clean Pt(111), surface Pt atom (bonded to 9 Pt, and to N of the adsorbate; 0.1 Å above the adsorbate-free surface's top heavy atom) beside intact adsorbed NH3, coverage 0.94 × 10¹⁴ cm⁻² / PBEsol ΔSCF on r2SCAN+rVV10 geometries / core-level Pt 4f7/2 binding energy (from the Fermi level, calibrated to one measured line): 71.36 eV / core-level Pt 4f7/2 binding-energy shift (relative to the substrate's own line): 0.30 eV